Simulation summary

## R-3c LaCuO3(01-12) on P63mc GaN(11-20)
r2SCAN+rVV10 with HSE06 band edges results
remark: this method failed a lab check: a barrier's change between two metals on one substrate
Schottky barrier Φn: 2.65 eV
Schottky barrier Φp: 0.545 eV